LuCu4Ga (Cmmm, No. 65) by DFT-PBEsol => cell volume per atom 14.4 Å³/atom
In2Ga2As3Sb (P3m1, No. 156), -1% (0001) biaxial strain by GFN1-xTB (tight binding) => cell volume per atom 26.2 Å³/atom
Ag2SiTe3 (Cm) by N12 => cell volume per atom 29.8 Å³/atom
Ca2Rh3Ni (R-3m), -2% uniaxial strain along [1-100] by DFT-PBEsol => cell volume per atom 16.5 Å³/atom